First-principles data

Compound, Theory, Result
P-6m2 MoP(10-11) on C2/m CuAl(11-2), r2SCAN+rVV10, work of separation 3.15 J/m²; shortest distance across 2.30 Å; contact potential 0.237 eV
"BiFeO3(11-20)/SnO2(100) interface, lattice match 2", r2SCAN+rVV10, work of separation 2.10 J/m²; shortest distance across 1.90 Å; interface dipole -1.70 eV